{"compound": "TiRu2IrAl2", "space_group": "Cmmm", "method": "LAK", "near-Fermi-level density of states (DOS, window half-width ≈ 0.2 eV) [states/eV per atom]": 0.316}
{"compound": "ScPdIn2", "space_group": "P4/mmm, no. 123", "method": "DFT-PBEsol", "ρλ figure of merit for basal-plane transport [10⁻¹⁶ Ω m²]": 10.77, "ρ × λ parallel to the c axis [10⁻¹⁶ Ω m²]": 12.25, "Hill-averaged Poisson ratio": 0.329, "longitudinal sound speed in the polycrystalline material [km/s]": 4.214, "isotropic aggregate VS [km/s]": 2.128, "Debye temperature from elastic constants [K]": 264.6}
{"compound": "ordered Ge0.8Sn0.1Si0.1", "space_group": "Cm, no. 8", "method": "DFT-r2SCAN", "enthalpy of formation [eV per atom]": 0.0}
{"compound": "NiAs-type IrSn", "space_group": "P6_3/mmc, no. 194", "system": "under biaxial strain of +1.5% in the (11-20) plane, other dimensions fixed", "method": "MACE-MPA-0 (machine-learned potential)", "elastic strain energy [meV atom⁻¹]": 10.70, "mean in-plane stress σ∥ (positive = tensile) [GPa]": 5.466}
{"compound": "rock salt hafnium carbide", "space_group": "Fm-3m, no. 225", "method": "DFT-r2SCAN", "remark": "without LO-TO splitting", "highest Γ-point phonon frequency [cm⁻¹]": 422}
{"compound": "MgScZnNi", "space_group": "F-43m, no. 216", "method": "DFT-r2SCAN", "enthalpy of formation [eV per atom]": -0.3}
{"compound": "Cu4Zn2Si2SeS7", "space_group": "Pm, no. 6", "method": "PET-OMAD-S (machine-learned potential)", "enthalpy of formation [eV per atom]": -0.6}
{"compound": "LaAgZn2", "space_group": "F-43m", "method": "DFT-PBEsol", "minimum optical phonon frequency ω_min at the Γ point (imaginary modes negative) [cm⁻¹]": 87.20}
{"compound": "Pb2ZnSn3Se6", "space_group": "C2/m, no. 12", "system": "in the Pb2CdSn3Se6 lattice", "method": "DFT-r2SCAN", "minimum optical phonon frequency ω_min at the Γ point (imaginary modes negative) [cm⁻¹]": -89.20}
{"compound": "brownmillerite Sr2In2O5", "method": "DSH", "calculated Eg [eV]": 3.6}
{"compound": "TiNbRu3Ga", "space_group": "Amm2, no. 38", "system": "+1.5% [001] uniaxial strain", "method": "DFT-PBEsol", "atomic volume [A^3/atom]": 14}
{"compound": "BaSr2Sb2", "space_group": "P-3m1, no. 164", "method": "DFT-PBEsol", "elastic modulus C11 [GPa]": 53.84, "elastic modulus C12 [GPa]": 24.04, "elastic modulus C13 [GPa]": 24.73, "elastic modulus C44 [GPa]": 22.62}
{"compound": "WTaGeSi3", "space_group": "Amm2, no. 38", "method": "PET-MAD-S 1.6 (machine-learned potential)", "minimum optical phonon frequency ω_min at the Γ point (imaginary modes negative) [cm⁻¹]": 151.6}
{"compound": "Ba2CuAl", "space_group": "R3m, no. 160", "method": "DFT-PBEsol", "elastic modulus C13 [GPa]": 8.10, "elastic modulus C33 [GPa]": 13.00, "elastic modulus C44 [GPa]": 3.00, "Drude ħω_p (rms average over x, y and z) [eV]": 2.270, "unscreened plasma energy in the basal plane [eV]": 2.486, "ωp ∥ c [eV]": 1.758}
{"compound": "Cu3Co", "space_group": "Pmmm, no. 47", "method": "DFT-HSE06", "minimum optical phonon frequency ω_min at the Γ point (imaginary modes negative) [cm⁻¹]": 103.8}
{"compound": "Cs2SrI3Cl", "space_group": "Immm, no. 71", "system": "in the Cs2CaI3Cl lattice", "method": "r2SCAN+D4", "minimum optical phonon frequency ω_min at the Γ point (imaginary modes negative) [cm⁻¹]": -37.54, "direction-averaged optical dielectric constant": 2.923, "static refractive index n(0) averaged over directions": 1.710}
{"compound": "HfTiGe4", "space_group": "Amm2", "method": "DFT-HSE06", "near-Fermi-level density of states (DOS, window half-width ≈ 0.2 eV) [states/eV per atom]": 0.245, "GH [GPa]": 81.30, "E_Hill [GPa]": 199.3, "Hill-averaged Poisson ratio": 0.226, "longitudinal sound speed in the polycrystalline material [km/s]": 5.199, "isotropic aggregate VS [km/s]": 3.095}
{"compound": "Zr3GeO8", "space_group": "I-42m", "system": "+1% biaxial strain in the (110) plane", "method": "rigid-ion Morse (force field)", "elastic strain energy [meV atom⁻¹]": 2.183, "mean in-plane stress σ∥ (positive = tensile) [GPa]": 3.061}
{"compound": "Rb4HClBr2", "space_group": "P2/m, no. 10", "method": "DFT-PBEsol", "remark": "doubtful", "electron effective mass [m₀]": 0.85}
{"compound": "V5Mo", "space_group": "P-3m1, no. 164", "system": "under biaxial strain of +2.4% in the (0001) plane", "method": "r2SCAN+D3(BJ)-ATM", "atomic volume [A^3/atom]": 14}
{"compound": "Mg3Rh2Au", "space_group": "Cmmm, no. 65", "method": "DFT-HSE06", "near-Fermi-level density of states (DOS, window half-width ≈ 0.2 eV) [states/eV per atom]": 0.181}
{"compound": "VZn3", "space_group": "P6_3/mmc, no. 194", "method": "SevenNet-0 (machine-learned potential)", "remark": "without LO-TO splitting", "highest Γ-point phonon frequency [cm⁻¹]": 195}
{"compound": "LaIrIn5", "space_group": "P4/mmm, no. 123", "method": "DFT-HSE06", "near-Fermi-level density of states (DOS, window half-width ≈ 0.2 eV) [states/eV per atom]": 0.317}
{"compound": "CaLa2Zn", "space_group": "P4/mmm, no. 123", "method": "PET-OMat-S (machine-learned potential)", "minimum optical phonon frequency ω_min at the Γ point (imaginary modes negative) [cm⁻¹]": 71.81}
{"compound": "gallium antimonide-I", "method": "TPSSh", "calculated Eg [eV]": 0.7, "lab value": "band gap 0.68 eV (300 K)"}
{"compound": "Pb7Sn3", "space_group": "C2/m, no. 12", "system": "under biaxial strain of -2% in the (001) plane", "method": "DFT-PBEsol", "remark": "doubtful", "elastic strain energy [meV atom⁻¹]": 5.299}
{"compound": "MgHg3S2Te2", "space_group": "R3m", "system": "+2% biaxial strain in the (0001) plane", "method": "DFT-r2SCAN", "elastic strain energy [meV atom⁻¹]": 5.675, "mean in-plane stress σ∥ (positive = tensile) [GPa]": 1.479}
{"compound": "Sr2TiGeO6", "space_group": "Fm-3m, no. 225", "method": "HISS", "minimum optical phonon frequency ω_min at the Γ point (imaginary modes negative) [cm⁻¹]": 103.2}
{"compound": "TaS2H", "space_group": "R3m, no. 160", "method": "DFT (LDA)", "elastic modulus C13 [GPa]": 10.41, "elastic modulus C33 [GPa]": 44.23, "elastic modulus C44 [GPa]": 15.12, "Hill-averaged Poisson ratio": 0.228}
{"compound": "CaNiZn4", "space_group": "P-6m2, no. 187", "method": "r2SCAN+rVV10", "near-Fermi-level density of states (DOS, window half-width ≈ 0.2 eV) [states/eV per atom]": 0.449}
{"compound": "NiRu", "space_group": "P4/mmm, no. 123", "system": "in the NiPt lattice", "method": "LDA (VWN)", "magnetic moment per atom [μB per atom]": 0.0}
{"compound": "Tl2YbCl4", "space_group": "I4/mmm", "method": "DFT-PBEsol", "enthalpy of formation [eV per atom]": -1.5}